Computed values

## the first transition state in the aqueous cleavage of the Si-N bond of Si(NH2)2F-NHSiH3 (a cluster model of silicon nitride) by F⁻, 2 further explicit waters, etchant at 1 mol/L, associative path; at this point: Si-O forms and H transfer
B3LYP-D4/C-PCM results
Si–N(leaving group) distance: 1.721 Å
absolute value of the imaginary frequency: 138 cm-1
forming Si–O bond distance: 2.359 Å
∠(incoming group···central atom–leaving group): 79 °

## transition state of the gas-phase reaction Si(CH3)3(NHSi(CH3)3) + Si(OH)2(OSiH3)2 → Si(CH3)3(OSi(OH)(OSiH3)2) + Si(CH3)3(NH2), singlet path; second reactant: a molecular model of a geminal silanol; surface modeled: silica
ωB97X-D3(BJ) results
bond-breaking Si···N distance: 1.89 Å
Si–N Mayer BO (bond being broken): 0.78
bond-breaking H···O distance: 1.71 Å
H–O Mayer BO (bond being broken): 0.10
forming Si–O bond length: 2.29 Å
Mayer bond order of the developing silicon–oxygen bond: 0.31

## gas-phase reaction Si(CH3)3(NHSi(CH3)3) + Si(NH2)(OSiH3)3 → Si(CH3)3(NHSi(OSiH3)3) + Si(CH3)3(NH2), second reactant: a molecular model of an amino group on oxide; surface modeled: silicon oxynitride
ωB97X-D3(BJ) results
bond length r(Si–N) (reactant 1, reacting bond): 1.73 Å
BO_Mayer(Si–N) of the reacting bond in reactant 1: 1.08
Si Hirshfeld charge (reaction site, first reactant): 0.42 e
H–N interatomic distance for the bond undergoing reaction in the second reactant: 1.01 Å
MBO(H–N) for the reacting bond in the second reactant: 0.93

## the fifth transition state in the aqueous cleavage of the Si-N bond of Si(NH2)2F-NHSiH3 (a cluster model of silicon nitride) by HF with H3O⁺, 3 further explicit waters, etchant at 1 mol/L, its parts already together, associative path; at this point: Si-N breaks
B3LYP-D4/C-PCM results
Si–N(leaving group) distance: 3.217 Å
absolute value of the imaginary frequency: 46 cm-1